With r²SCAN on HSE06 geometries, we obtain for C on B's site next to O on N's site in BN (F-43m) (charge +1, spin 1/2, about C3v symmetry, nucleus: B with 4 N at 1.56 Å, 4.84 Å from the atom with the most spin, mean of 3 alike) a ¹¹B nuclear quadrupole coupling eQV_zz/h of -0.09 MHz and an integrated spin magnetization in the atom's Voronoi volume of 0.002 electrons.